Computed values

compound	method	remark	formation energy (against SiH4(g) and H2(g)) [eV]
SiH3SiH2 adsorbed on Si-terminated ZrSi2(021) (axes c < a < b)	rev-vdW-DF2	this method missed its lab check	-1.28